Calculated properties

| Crystal | Case | Functional | Remark | Result |
|---|---|---|---|---|
| monoclinic HfO₂ | defect pair of substitutional yttrium on the hafnium site and substitutional niobium on the hafnium site, most stable geometry for each charge state | DD-r²SCAN | the supercell may bias an open shell's anisotropy; not checked against measurements | sensitivity of the defect formation energy to biaxial tensile strain in the (001) plane, charge state +1, electron chemical potential at the VBM -65 meV/%; strain sensitivity of the charged-state formation energy at the VBM, q = +1, uniaxial tensile stress along [100], signed per unit tensile strain -3 meV/% |
| sapphire (Al₂O₃) | defect pair of substitutional silicon on the aluminum site and substitutional carbon on the oxygen site, most stable geometry for each charge state | DD-r²SCAN | the supercell may bias an open shell's anisotropy; not checked against measurements | sensitivity of the defect formation energy to biaxial tensile strain in the (001) plane, charge state +1, electron chemical potential at the VBM 38 meV/%; strain sensitivity of the defect formation energy under [100] uniaxial tensile stress, signed minimum over orientations (q = +1, Fermi level at VBM) -11 meV/%; formation energy change per unit tensile strain under [100] uniaxial stress, highest value over orientations, q = +1, E_F at the valence band maximum 34 meV/% |